Calculated properties

formula & symmetry & system & functional & result \\
\hline
Cr$_{2}$AgS$_{4}$ & Fd$\bar{3}$m & noncoplanar tetrahedral spin state & GGA-PBEsol & mean nearest-neighbour (NN) spacing 2.367 Å \\
Rh$_{5}$Ag$_{3}$ & Pmm2 & using the Co$_{5}$Ag$_{3}$ cell parameters & r2SCAN meta-GGA & mean nearest-neighbour (NN) spacing 2.580 Å; mean distance d$_{avg}$ of the 12 nearest atoms from the Rh site 2.675 Å \\
TaPd3Si5 & Imm2 & on the lattice of TaNi3Si5 & r2SCAN meta-GGA & mean nearest-neighbour (NN) spacing 2.332 Å; mean distance d$_{avg}$ of the 8 nearest atoms from the Pd site 2.387 Å \\
Pb$_{2}$Cd$_{5}$SeTe$_{6}$ & R3m & using the Pb$_{2}$Ge$_{5}$SeTe$_{6}$ cell parameters & GGA-PBEsol & mean nearest-neighbour (NN) spacing 2.992 Å; mean distance d$_{avg}$ of the 6 nearest atoms from the Cd site 2.977 Å \\
AuCl$_{3}$ (gold(III) chloride) & P2$_{1}$/c & ε$_{biax}$ = +2.25% in the (001) plane, all other strains zero & r2SCAN+D3(BJ) & mean nearest-neighbour (NN) spacing 2.284 Å; shortest bond length from Cl to its first coordination sphere 2.258 Å; distance from chlorine to the furthest atom in its first coordination sphere 2.358 Å \\
Zr$_{2}$CoPtCu$_{2}$In$_{2}$ & P$\bar{4}$m2 & using the Zr$_{2}$CoPtCu$_{2}$Al$_{2}$ cell parameters & r2SCAN meta-GGA & mean nearest-neighbour (NN) spacing 2.677 Å; mean distance d$_{avg}$ of the 14 nearest atoms from the In site 2.876 Å \\
LaFe$_{2}$Zn$_{2}$C & P4/mmm & using the LaRu$_{2}$Zn$_{2}$C cell parameters & r2SCAN meta-GGA & mean nearest-neighbour (NN) spacing 2.345 Å; mean distance d$_{avg}$ of the 2 nearest atoms from the Fe site 2.055 Å \\
FePd$_{6}$Sb & P4/mmm & ε$_{biax}$ = +3% in the (001) plane, all other strains zero & GGA-PBEsol & mean nearest-neighbour (NN) spacing 2.772 Å; shortest bond length from Fe to its first coordination sphere 2.744 Å; distance from iron to the furthest atom in its first coordination sphere 2.858 Å \\
Cd7BeS6Se2 & P3m1 & +2% biaxial strain in the (11-20) plane, other dimensions held & HSE06 hybrid DFT & mean nearest-neighbour (NN) spacing 2.514 Å; shortest bond length from Cd to its first coordination sphere 2.564 Å; distance from cadmium to the furthest atom in its first coordination sphere 2.694 Å \\
MnRhNiAl & Pmmm & using the MnRhNiGa cell parameters & GGA-PBEsol & mean nearest-neighbour (NN) spacing 2.544 Å; mean distance d$_{avg}$ of the 12 nearest atoms from the Al site 2.634 Å \\
MnCl$_{2}$ (manganese(II) chloride) & P2$_{1}$ & using the CrCl$_{2}$ cell parameters & rVV10 & mean nearest-neighbour (NN) spacing 2.484 Å; mean distance d$_{avg}$ of the 4 nearest atoms from the Mn site 2.497 Å \\
ZnAc2O4 & I4/mmm & +1% biaxial strain in the (001) plane, other dimensions held & HSE06 hybrid DFT & mean nearest-neighbour (NN) spacing 2.231 Å; shortest bond length from O to its first coordination sphere 2.000 Å; distance from oxygen to the furthest atom in its first coordination sphere 2.448 Å \\